Q: What does DFT (PBEsol) give for Na3LiC2O6 (P-6m2)?
A: The mean electron effective mass is 0.67 electron masses.

Q: What does MACE-MPA-0 (machine-learned potential) give for CoCu5Al (R3m)?
A: The elastic constant C44 is 47.70 GPa, the Poisson's ratio (Hill average) is 0.325, the longitudinal speed of sound in a polycrystal is 5.105 km/s, the transverse speed of sound in a polycrystal is 2.597 km/s and the elastic Debye temperature is 375.7 K.

Task: estimate the AM05 result for a neutral Ta vacancy (3-fold site) in Hf2Ta2C3 (R3m) (28-atom cell) (remark: doubtful: the average over energy may be far from the value at the Fermi level itself, and can even change the other way).
Answer: density of states within about 0.4 eV of the Fermi level 0.381 states/eV per atom

Task: estimate the r²SCAN+SOC result for the GaZn2LaGe (100) surface (No. 44) (8.5 Å film).
Answer: work function 4.00 eV